With DFT-LDA, we obtain for iron diarsenide (FeAs2) (I4/mcm, no. 140) a density of states within about 0.2 eV of the Fermi level of 0.609 states/eV per atom.

With r2SCAN meta-GGA, we obtain for ScLa2 (I4/mmm) a density of states within about 0.2 eV of the Fermi level of 1.630 states/eV per atom, a Drude plasma energy (mean over directions) of 3.649 eV, a Drude plasma energy (in the basal plane) of 3.846 eV, a Drude plasma energy (along c) of 3.217 eV, a resistivity times mean free path, ρλ (mean over directions) of 13.35 10⁻¹⁶ Ω m² and a resistivity times mean free path, ρλ (in the basal plane) of 11.88 10⁻¹⁶ Ω m².